Computed values

When Ta2GaC(0001)/CaTiO3(100) is calculated with r2SCAN+rVV10 (remark: this method failed a lab check: work of separation), the ideal work of separation is 2.47 J/m2.
When two-layer hexagonal BN is calculated with r2SCAN+rVV10 (remark: this method failed a lab check: work of separation), the W_sep is 0.307 J/m2.
When R3m BaTiO3(11-20) on P42/nmc HfO2(100) is calculated with r2SCAN+rVV10 with HSE06 band edges, the valence band discontinuity ΔE_v (positive if higher in BaTiO3) is 0.153 eV and the conduction band discontinuity ΔE_c (positive if higher in BaTiO3) is -2.49 eV.
We ran HSE06 with spin-orbit coupling where it matters, averaged at 300 K, over all directions on zinc blende CdSe in F-43m, No. 216 and found that its average effective mass of holes with the HSE06 hybrid functional is 0.70 m_e. Experimentally, CdSe (P63mc) has a hole mass of 0.6 m_e.
When GaSe(0001) [P6_3/mmc] covered by WS2(0001) is calculated with r2SCAN+rVV10 with HSE06 band edges, the valence band discontinuity ΔE_v (positive if higher in WS2) is -0.116 eV and the conduction band discontinuity ΔE_c (positive if higher in WS2) is -0.405 eV.
We ran r2SCAN+rVV10 on MgCN2(01-12)/CaMoO4(101) and found that its ideal work of separation is 0.592 J/m2, its minimum atom–atom distance between film and substrate is 2.12 Å and its dipole-induced potential shift at the interface is 0.262 eV.
When P21/c Ba2TiO4(001) on P-3m1 Sm2O2S(01-11) is calculated with r2SCAN+rVV10, the ideal work of separation is 0.767 J/m2, the minimum atom–atom distance between film and substrate is 2.37 Å and the dipole-induced potential shift at the interface is -1.62 eV.
We ran DFT-r2SCAN on a-ZrO2 covered by Hf3Mg (remark: a learned potential made the glass; this method failed a lab check: effective work function on HfO₂) and found that its effective work function (EWF) is 3.63 eV.